Calculated properties

Within RPA@r2SCAN, CuLaPdZn (No. 160) is found to have a formation energy of -0.48 eV/atom. AgNi3 (No. 25) was studied in hybrid DFT (HSE06) (remark: doubtful: it includes the strain energy of another functional's geometry), where its formation energy equals 0.18 eV/atom. CdCo6Hf4Mg3 (No. 6) was studied in DFT (r2SCAN), where its formation energy equals 0.07 eV/atom. WSbS5 (C2/c) was studied in DFT (r2SCAN), where its formation energy equals -0.20 eV/atom. Within DFT (r2SCAN), Pb4SeSnTe4 (No. 139) is found to have a formation energy of -0.47 eV/atom. Within DFT (PBEsol), InAlPAs (Pmn21) is found to have a formation energy of -0.34 eV/atom. As measured, WC (hexagonal, P-6m2) has a formation enthalpy of -38.1 kJ/mol, or -0.197 eV/atom (298 K, error above 10%). Within hybrid DFT (HSE06), tungsten carbide (No. 194) (remark: doubtful: it includes the strain energy of another functional's geometry) is found to have a formation energy of 0.06 eV/atom. Within DFT (r2SCAN), As2Mg2PSbSi2 (No. 1) is found to have a formation energy of -0.34 eV/atom. RuAl2 (Fddd) was studied in PET-OMat-S (machine-learned potential), where its formation energy equals -0.66 eV/atom. Within DFT (r2SCAN), GaInNa2Se4 (No. 82) is found to have a formation energy of -1.01 eV/atom. Within LAK, AgAuFrKTe2 (No. 156) (remark: doubtful: it includes the strain energy of another functional's geometry) is found to have a formation energy of -0.76 eV/atom. Sn2HfSe5S (Cm) was studied in r2SCAN+D3(BJ), where its formation energy equals -0.82 eV/atom. Within SG4, AsAuCs2 (No. 63) is found to have a formation energy of -0.42 eV/atom. Within BLYP, NbAg2 (P6/mmm) is found to have a formation energy of 0.26 eV/atom. Within optB86b-vdW, CGe5Si4SnZr (No. 146) (remark: doubtful: it includes the strain energy of another functional's geometry) is found to have a formation energy of 0.27 eV/atom. Within BEEF-vdW, Al5NbTi2 (No. 139) (remark: doubtful: it includes the strain energy of another functional's geometry) is found to have a formation energy of -0.40 eV/atom. Rh8Al5Ga3 (P1) (P1 order with 58% unlike pairs) was studied in r2SCAN+SOC (remark: doubtful: it includes the strain energy of another functional's geometry), where its formation energy equals -0.86 eV/atom. Within hybrid DFT (HSE06), MgPbTe6Zn4 (No. 156) is found to have a formation energy of -0.59 eV/atom. Co5Mn4 (No. 139) was studied in PET-OMat-S (machine-learned potential), where its formation energy equals 0.04 eV/atom. Within RPA@r2SCAN, Co2NbRu2Ti (No. 44) is found to have a formation energy of -0.14 eV/atom. Co5Hf (No. 65) was studied in r2SCAN+rVV10 (remark: doubtful: it includes the strain energy of another functional's geometry), where its formation energy equals -0.08 eV/atom. Within RPA@r2SCAN, SrHOCl (C2/m) is found to have a formation energy of -2.34 eV/atom. Ta3Ga4 (Immm) was studied in DFT (PBEsol), where its formation energy equals -0.11 eV/atom. Cu2MnSnS4 (Fmm2) was studied in hybrid DFT (HSE06), where its formation energy equals -0.65 eV/atom.